{"compound": "an interstitial N2 molecule in amorphous In-Ga-Zn oxide (In:Ga:Zn = 2:1:1)", "system": "at a site beside a void where it rests at charge 0 as an N2 molecule, with N bonded to In at 2.53 Å, and N bonded to Zn at 2.36 Å, In at 2.61 Å, Fermi level at the conduction band minimum, against N2 gas", "method": "r²SCAN", "remark": "a learned potential made the glass; not checked against measurements; without dispersion; one site in one model", "energy of formation for charge state 0 [eV]": 1.18}
{"compound": "AlH2(N(CH3)3) adsorbed on Al-terminated γ-TiAl(110)", "method": "optB88-vdW//rev-vdW-DF2", "remark": "the same calculation in rev-vdW-DF2 missed its lab check", "ΔEf [Al(s), CH4(g), NH3(g), H2(g) reference] [eV]": 0.88}
{"compound": "Mo(CH2CHCH2)(CO)(ads) on Mo(110)", "method": "RPBE//rev-vdW-DF2", "remark": "the same calculation in rev-vdW-DF2 missed its lab check", "ΔEf [Mo(s), CH4(g), H2O(g), H2(g) reference] [eV]": 4.22}
{"compound": "Ti(N(CH3)2)2(HCl)(NH) adsorbed on N/Ti-terminated TiN(100)", "method": "rev-vdW-DF2", "remark": "this method missed its lab check", "formation energy relative to Ti(s), CH4(g), NH3(g), HCl(g) and H2(g) [eV]": 0.04}
{"compound": "Ru(CH2CHCH2)(CH2CHCH) adsorbed on Ru(0001)", "method": "rev-vdW-DF2", "remark": "this method missed its lab check", "ΔEf (vs. Ru(s), CH4(g), H2(g)) [eV]": 4.83}
{"compound": "CNH2* on the Ni-terminated δ-Ni2Si(100) surface (axes b < a < c)", "method": "RPBE//rev-vdW-DF2", "remark": "the same calculation in rev-vdW-DF2 missed its lab check", "formation energy referenced to gas-phase CH4, NH3 and H2 [eV]": 2.52}
{"compound": "N_O defect in amorphous InGaZnO4", "system": "at an O site originally bonded to Ga at 1.88 Å, Zn at 2.06 Å, Ga at 2.15 Å, In at 2.18 Å, Fermi level at the conduction band minimum, against ½N2 and ½O2", "method": "DD-PBE0", "remark": "a learned potential made the glass; not checked against measurements, and a related check on crystals missed; one site in one model; may include the glass's own relaxation", "energy of formation for charge state -1 [eV]": 3.19}
{"compound": "SiC(ads) on Ir(111)", "method": "optB88-vdW//rev-vdW-DF2", "remark": "the same calculation in rev-vdW-DF2 missed its lab check", "formation energy referenced to gas-phase CH4, SiH4 and H2 [eV]": 0.54}